First-principles data

At the r2SCAN+rVV10 and r2SCAN level, defect chalcopyrite cadmium indium selenide [I-4] shows an elastic constant (C11) of 44.5 GPa, an elastic constant (C12) of 26.1 GPa, an elastic constant (C13) of 28.5 GPa, an elastic constant (C33) of 47.1 GPa, an elastic constant (C44) of 24.4 GPa and an elastic constant (C66) of 23.5 GPa.